We ran r2SCAN meta-GGA on Ir on Ge's site in rutile GeO2 (space group P42/mnm) and found that its nearest-neighbour Ir–O distance, charge state -1 is 2.00 Å and its Δr(Ir) from the lattice site, q = -1 is 0.00 Å.
When an Ir atom occupying a Si lattice site (Ir_Si) in zircon-type HfO4Si is calculated with DD-RSH-CAM, the nearest-neighbour Ir–O distance, charge state -1 is 1.88 Å, the Δr(Ir) from the lattice site, q = -1 is 0.06 Å, the nearest-neighbour Ir–O distance, charge state -2 is 1.93 Å, the Δr(Ir) from the lattice site, q = -2 is 0.55 Å, the nearest-neighbour Ir–O distance, charge state -4 is 1.97 Å and the Δr(Ir) from the lattice site, q = -4 is 0.85 Å.
We ran HSE06 hybrid DFT on an Ir atom occupying a Hf lattice site (Ir_Hf) in HfO2 (space group P4_2/nmc, #137) (remark: this charge state isn't settled) and found that its nearest-neighbour Ir–O distance, charge state -3 is 2.01 Å and its Δr(Ir) from the lattice site, q = -3 is 1.21 Å.
We ran HSE06 hybrid DFT on an Ir atom occupying a Sn lattice site (Ir_Sn) in ordered inverse spinel O4SnZn2 (space group P4_122, #91) and found that its nearest-neighbour Ir–O distance, charge state -1 is 2.05 Å and its Δr(Ir) from the lattice site, q = -1 is 0.06 Å.